{"compound": "(100) orthorhombic Ag2H2F5 surface", "space_group": "#71", "system": "5.3 Å film", "method": "LDA", "remark": "doubtful: it includes the strain energy of another functional's geometry", "surface energy [J m-2]": 0.5}